Simulation summary

crystal; system; functional; remark; ⁷¹Ga C_Q [MHz]
non-crystalline Ga-Zn oxide of metal composition Ga:Zn = 1:1; Ga atom (bonded to 4 O at 1.86 to 1.91 Å), quenched, defect-free, sample ID 3; HSE06 on r²SCAN geometries; "such values missed their lab check; a learned potential made the glass; the sign means little, as η is near 1"; -20.9
non-crystalline Ga-Zn oxide of metal composition Ga:Zn = 5:1; "Ga atom (bonded to 4 O; 3.43 Å from the defect) at interstitial H (charge +1; as a hydroxyl; nearest metals Ga at 2.3 Å, Zn at 2.4 Å, Zn at 2.8 Å, Ga at 3.0 Å and Ga at 3.3 Å)"; HSE06 on r²SCAN geometries; "such values missed their lab check; a learned potential made the glass"; 25.0
amorphous Ga2O3; "Ga atom (bonded to 5 O; 3.64 Å from the defect) at an O vacancy with one H 2.3 Å away (charge -1; as H on metal; the missing O was bonded to 3 Ga; the metals nearest to the vacant site are Ga at 1.0 Å, Ga at 1.7 Å, Ga at 3.0 Å, Ga at 3.5 Å and Ga at 3.6 Å)"; LAK on r²SCAN geometries; "such values missed their lab check; a learned potential made the glass; metals trap two of the electrons; includes a lasting rearrangement of the glass"; -8.9